r²SCAN run on indium tin oxide InSnO3 in P-31m finished: theoretical density = 5.47 g/cm^3, E_compound − E_competing phases = 77 meV atom⁻¹, cohesive energy of the solid = 4.53 eV per atom
r2SCAN+rVV10 run on BiAsTeSe2 in R3m finished: theoretical density = 6.81 g/cm^3, E_compound − E_competing phases = 10 meV atom⁻¹, cohesive energy of the solid = 2.94 eV per atom
r²SCAN run on Co5Ni in C2/m finished: theoretical density = 9.13 g/cm^3, E_compound − E_competing phases = 26 meV atom⁻¹, cohesive energy of the solid = 4.70 eV per atom, N(EF) = 0.90 per eV per atom
r2SCAN+rVV10 run on Ag2GaBSe4 in I-4 finished: theoretical density = 5.88 g/cm^3, E_compound − E_competing phases = 24 meV atom⁻¹, cohesive energy of the solid = 3.63 eV per atom
r²SCAN run on zinc titanium nitride ZnTi4N3 in P63/mmc finished: theoretical density = 5.53 g/cm^3, E_compound − E_competing phases = 26 meV atom⁻¹, cohesive energy of the solid = 5.87 eV per atom, N(EF) = 0.53 per eV per atom
r²SCAN run on W2As3 in C2/m finished: theoretical density = 11.26 g/cm^3, E_compound − E_competing phases = -40 meV atom⁻¹, cohesive energy of the solid = 5.01 eV per atom, N(EF) = 0.33 per eV per atom
r2SCAN+rVV10 run on barium titanium oxide BaTi2O5 in C2 finished: theoretical density = 5.15 g/cm^3, E_compound − E_competing phases = 6 meV atom⁻¹, cohesive energy of the solid = 6.74 eV per atom; vs experiment: density = 5.2 g/cm³ (monoclinic, single crystal)
r2SCAN+rVV10 run on Ag2GeS3 in Cmc21 finished: theoretical density = 4.85 g/cm^3, E_compound − E_competing phases = 13 meV atom⁻¹, cohesive energy of the solid = 3.55 eV per atom; vs experiment: density = 4.82 g/cm³ (orthorhombic, experimental)
r2SCAN+rVV10 run on Fe2Zn intermetallic in I4/mmm finished: theoretical density = 8.03 g/cm^3, E_compound − E_competing phases = 59 meV atom⁻¹, cohesive energy of the solid = 3.80 eV per atom, N(EF) = 0.60 per eV per atom
r2SCAN+rVV10 run on wolframite InTaO4 finished: theoretical density = 8.29 g/cm^3, E_compound − E_competing phases = -62 meV atom⁻¹, cohesive energy of the solid = 6.38 eV per atom
r²SCAN run on Na2MgGeO4 in Pc finished: theoretical density = 3.22 g/cm^3, E_compound − E_competing phases = -6 meV atom⁻¹, cohesive energy of the solid = 4.60 eV per atom
optB86b-vdW run on SnBi4Po7 in P-3m1 finished: theoretical density = 9.22 g/cm^3, E_compound − E_competing phases = 3 meV atom⁻¹
r²SCAN run on Co3Pd4 intermetallic in C2/m finished: theoretical density = 10.57 g/cm^3, E_compound − E_competing phases = 56 meV atom⁻¹, cohesive energy of the solid = 4.33 eV per atom, N(EF) = 0.68 per eV per atom
r2SCAN+rVV10 run on La5B2N6 in C2/m finished: theoretical density = 6.62 g/cm^3, E_compound − E_competing phases = -7 meV atom⁻¹, cohesive energy of the solid = 6.41 eV per atom, N(EF) = 0.09 per eV per atom; vs experiment: La5B2N6 (monoclinic): density = 6.55 g/cm³ (X-ray density)
r²SCAN run on Ni5GaS in P4/mmm finished: theoretical density = 8.28 g/cm^3, E_compound − E_competing phases = 19 meV atom⁻¹, cohesive energy of the solid = 4.42 eV per atom, N(EF) = 0.55 per eV per atom
r2SCAN+rVV10 run on terbium aluminum sulfide Tb3AlS6 in Cmc21 finished: theoretical density = 5.10 g/cm^3, E_compound − E_competing phases = 4 meV atom⁻¹